MgYSn2 (P4/mmm), lithium-on-magnesium substitution, on 1 of 8 sublattice sites by r2SCAN+SOC => substitution energy -0.36 eV
zircon-type yttrium orthovanadate, lutetium-on-yttrium substitution, on 1 of 6 sublattice sites by r2SCAN => substitution energy 0.32 eV
tantalum dioxyfluoride (Imma), titanium-on-tantalum substitution, on 1 of 8 sublattice sites by GAM (remark: doubtful: it includes the strain energy of another functional's geometry) => substitution energy 2.09 eV
Heusler ScNi2Al, zinc-on-nickel substitution, on 1 of 16 sublattice sites by r2SCAN => substitution energy 0.53 eV
tetragonal yttrium disilicide, cadmium-on-yttrium substitution, on 1 of 18 sublattice sites by PET-OMat-S (machine-learned potential) => substitution energy 3.60 eV
β-aluminium titanate (Cmcm), zinc-on-aluminum substitution, on 1 of 12 sublattice sites by r2SCAN => substitution energy 6.35 eV
Ir2PdSn4 (R-3m), lead-on-tin substitution (6-fold site), on 1 of 16 sublattice sites by OFR2 (remark: doubtful: it includes the strain energy of another functional's geometry) => substitution energy 0.51 eV
ScTi5N6 (C2/m), carbon-on-nitrogen substitution (site 2 of 2), on 1 of 24 sublattice sites by PET-OMat-S (machine-learned potential) => substitution energy 1.79 eV
tantalum digermanide (P3212), cobalt-on-germanium substitution, on 1 of 18 sublattice sites by PBEsol => substitution energy 0.72 eV
NbPt (P4/mmm), zirconium-on-niobium substitution, on 1 of 16 sublattice sites by r2SCAN => substitution energy -0.43 eV
InS (Pnnm), Bi substituting for S, 1 in 16 by r2SCAN+rVV10+SOC (remark: doubtful: it relaxed to a cell whose proportions differ from the given one's by over 8%) => substitution energy 2.86 eV
Ga2S2Te (I41md), antimony-on-tellurium substitution, on 1 of 8 sublattice sites by HSE06 => substitution energy 1.33 eV
La5Ni2Sb (Fmmm), silicon-on-antimony substitution, on 1 of 4 sublattice sites by r2SCAN => substitution energy 1.24 eV
Zr2PdAl3 (P63/mmc), Au substituting for Pd, 1 in 6 by r2SCAN => substitution energy 0.33 eV
Ga4Al4As5Sb3 (P3m1), Zn substituting for Ga (site 2 of 4), 1 in 12 by N12 (remark: doubtful: it includes the strain energy of another functional's geometry) => substitution energy 0.55 eV
BiSb3Te3 (C2/m), chlorine-on-tellurium substitution (next to 3 Bi and 3 Sb), on 1 of 18 sublattice sites by r2SCAN+rVV10+SOC (remark: doubtful: it includes the strain energy of another functional's geometry) => substitution energy -0.75 eV